{"compound": "ordered Hg0.75Cd0.25S", "space_group": "I-42m", "system": "electrons in the conduction band", "method": "HSE06+SOC", "absolute Seebeck coefficient S(T = 900 K) at doping level N = 1e+18 cm⁻³ [uV/K]": -332, "absolute Seebeck coefficient S(T = 900 K) at doping level N = 1e+19 cm⁻³ [uV/K]": -164}
{"compound": "K3NaCr2O8", "space_group": "P-3m1", "system": "electrons", "method": "HSE06+SOC", "remark": "The electrons are so heavy that they may hop rather than move in bands, which the calculation assumes", "absolute Seebeck coefficient S(T = 900 K) at doping level N = 1e+18 cm⁻³ [uV/K]": -851, "absolute Seebeck coefficient S(T = 900 K) at doping level N = 1e+19 cm⁻³ [uV/K]": -652, "absolute Seebeck coefficient S(T = 900 K) at doping level N = 1e+20 cm⁻³ [uV/K]": -454, "absolute Seebeck coefficient S(T = 900 K) at doping level N = 1e+21 cm⁻³ [uV/K]": -255}
{"compound": "NaCl-type CdSe", "system": "electrons in the conduction band", "method": "HSE06+SOC", "absolute Seebeck coefficient S(T = 900 K) at doping level N = 1e+18 cm⁻³ [uV/K]": -31, "absolute Seebeck coefficient S(T = 900 K) at doping level N = 1e+19 cm⁻³ [uV/K]": -66, "absolute Seebeck coefficient S(T = 900 K) at doping level N = 1e+20 cm⁻³ [uV/K]": -131}
{"compound": "CuInGeSe4", "space_group": "I-4", "system": "electrons in the conduction band", "method": "HSE06+SOC", "absolute Seebeck coefficient S(T = 900 K) at doping level N = 1e+18 cm⁻³ [uV/K]": -454, "absolute Seebeck coefficient S(T = 900 K) at doping level N = 1e+19 cm⁻³ [uV/K]": -267, "absolute Seebeck coefficient S(T = 900 K) at doping level N = 1e+20 cm⁻³ [uV/K]": -146}